DFT results

1. monoclinic HfO2 [P21/c], Si on Hf's site next to interstitial F, charge -1, C1 symmetry: RPBE at r²SCAN's lattice Si–F bond length at the defect 1.543 Å